Calculated properties

tetragonal K2LiNbO4 (potassium lithium niobium oxide) in No. 82 was studied in r2SCAN, where its ΔEf equals -2.44 eV atom⁻¹.

hexagonal Y5GaAl2Si7 (yttrium gallium aluminum silicide) in No. 187 was studied in r2SCAN, where its B0 equals 88 GPa, its modulus of rigidity equals 35 GPa and its elastic modulus equals 92 GPa.